Calculated properties

crystal; space group; functional; result
Cs2PaBr5Cl; I4mm; r²SCAN+rVV10; "electron effective mass for density of states calculations 7.7 m_0; 300 K effective density of conduction-band states N_C 5.4e+20 cm^-3; separation between the lowest conduction band and the next one of the same spin 0.00 eV; energy of the opposite-spin conduction band minimum above the CBM 0.48 eV; hole DOS effective mass 23 m_0; effective DOS N_v (T = 300 K) 2.7e+21 cm^-3"
Cu6IrO8Br; Fm-3m; r²SCAN; "electron effective mass for density of states calculations 7.2 m_0; 300 K effective density of conduction-band states N_C 4.9e+20 cm^-3; separation between the lowest conduction band and the next one of the same spin 0.00 eV; effective mass of a hole (m*_h) 1.3 m_0; hole DOS effective mass 1.6 m_0; effective DOS N_v (T = 300 K) 4.9e+19 cm^-3"
In3PO4; P63; r²SCAN; "electron effective mass for density of states calculations 1.7 m_0; 300 K effective density of conduction-band states N_C 5.6e+19 cm^-3; ΔE to next CB 0.61 eV; effective mass of a hole (m*_h) 0.57 m_0; hole DOS effective mass 3.7 m_0; effective DOS N_v (T = 300 K) 1.8e+20 cm^-3"
Na3MgIn3Cl8; R-3m; r²SCAN+rVV10; "electron effective mass for density of states calculations 0.63 m_0; 300 K effective density of conduction-band states N_C 1.2e+19 cm^-3; ΔE to next CB 0.53 eV; effective mass of a hole (m*_h) 1.3 m_0; hole DOS effective mass 2.5 m_0; effective DOS N_v (T = 300 K) 1e+20 cm^-3"
FeZr6Cl14; Cmce; r²SCAN+rVV10; "electron effective mass for density of states calculations 13 m_0; 300 K effective density of conduction-band states N_C 1.2e+21 cm^-3; ΔE to next CB 0.00 eV; effective mass of a hole (m*_h) 2.7 m_0; hole DOS effective mass 3.1 m_0; effective DOS N_v (T = 300 K) 1.3e+20 cm^-3"
C4H5N5O4; Pc; r²SCAN+rVV10; "electron effective mass for density of states calculations 7.5 m_0; 300 K effective density of conduction-band states N_C 5.2e+20 cm^-3; ΔE to next CB 0.05 eV; effective mass of a hole (m*_h) 2.9 m_0; hole DOS effective mass 2.7 m_0; effective DOS N_v (T = 300 K) 1.1e+20 cm^-3"
C10H15N3OS; P-1; r²SCAN+rVV10; "electron effective mass for density of states calculations 5.1 m_0; 300 K effective density of conduction-band states N_C 2.9e+20 cm^-3; ΔE to next CB 0.06 eV; effective mass of a hole (m*_h) 6.1 m_0; hole DOS effective mass 6.5 m_0; effective DOS N_v (T = 300 K) 4.2e+20 cm^-3"
C8F8; I41/a; r²SCAN+rVV10; "electron effective mass for density of states calculations 19 m_0; 300 K effective density of conduction-band states N_C 2e+21 cm^-3; ΔE to next CB 0.00 eV; effective mass of a hole (m*_h) 9.5 m_0; hole DOS effective mass 9.9 m_0; effective DOS N_v (T = 300 K) 7.8e+20 cm^-3"
Cu2Fe3Nb(PO4)6; P1; r²SCAN+U; "electron effective mass for density of states calculations 9.7 m_0; 300 K effective density of conduction-band states N_C 7.6e+20 cm^-3; separation between the lowest conduction band and the next one of the same spin 1.65 eV; energy of the opposite-spin conduction band minimum above the CBM 0.40 eV; effective mass of a hole (m*_h) 10 m_0; hole DOS effective mass 5.2 m_0"
Cu2NiGeO4; P2/m; r²SCAN+U; "electron effective mass for density of states calculations 0.58 m_0; 300 K effective density of conduction-band states N_C 1.1e+19 cm^-3; separation between the lowest conduction band and the next one of the same spin 1.32 eV; effective mass of a hole (m*_h) 1.9 m_0; hole DOS effective mass 2.6 m_0; effective DOS N_v (T = 300 K) 1e+20 cm^-3"
NdCdCr2O8; I-4m2; r²SCAN+U; "electron effective mass for density of states calculations 1.7 m_0; 300 K effective density of conduction-band states N_C 5.6e+19 cm^-3; separation between the lowest conduction band and the next one of the same spin 0.28 eV; effective mass of a hole (m*_h) 23 m_0; hole DOS effective mass 15 m_0; effective DOS N_v (T = 300 K) 1.5e+21 cm^-3"
C30H20Cl2; P-1; r²SCAN+rVV10; "electron effective mass for density of states calculations 4.6 m_0; 300 K effective density of conduction-band states N_C 2.4e+20 cm^-3; ΔE to next CB 0.80 eV; effective mass of a hole (m*_h) 3.9 m_0; hole DOS effective mass 4.8 m_0; effective DOS N_v (T = 300 K) 2.7e+20 cm^-3"
SrPb2NpO8; Cmmm; r²SCAN; "electron effective mass for density of states calculations 1.4 m_0; 300 K effective density of conduction-band states N_C 4.1e+19 cm^-3; separation between the lowest conduction band and the next one of the same spin 0.22 eV; hole DOS effective mass 30 m_0; effective DOS N_v (T = 300 K) 4.2e+21 cm^-3; valence-band separation E_v1 − E_v2 within the VBM spin channel 0.36 eV"
zinc tungsten oxide; P21/c; r²SCAN; "electron effective mass for density of states calculations 0.89 m_0; 300 K effective density of conduction-band states N_C 2.1e+19 cm^-3; ΔE to next CB 1.08 eV; effective mass of a hole (m*_h) 0.83 m_0; hole DOS effective mass 0.81 m_0; effective DOS N_v (T = 300 K) 1.8e+19 cm^-3"
C14H12Br2HgN2O4; C2/c; r²SCAN+rVV10; "electron effective mass for density of states calculations 2.2 m_0; 300 K effective density of conduction-band states N_C 8e+19 cm^-3; ΔE to next CB 0.00 eV; effective mass of a hole (m*_h) 5.4 m_0; hole DOS effective mass 7.1 m_0; effective DOS N_v (T = 300 K) 4.8e+20 cm^-3"
Li4FeSnO6; C2; r²SCAN+U; "electron effective mass for density of states calculations 4.9 m_0; 300 K effective density of conduction-band states N_C 2.7e+20 cm^-3; separation between the lowest conduction band and the next one of the same spin 1.42 eV; effective mass of a hole (m*_h) 2.6 m_0; hole DOS effective mass 5.3 m_0; effective DOS N_v (T = 300 K) 3e+20 cm^-3"